Computed values

K₂Li₂TiSe₄ (C222, #21), constrained to the K₂Li₂TiTe₄ lattice; r2SCAN (remark: without LO-TO splitting); highest phonon wavenumber at q = 0 (without LO–TO splitting): 375 1/cm
Fe3Cu (I4/mmm); PBEsol (remark: without LO-TO splitting); highest phonon wavenumber at q = 0 (without LO–TO splitting): 314 1/cm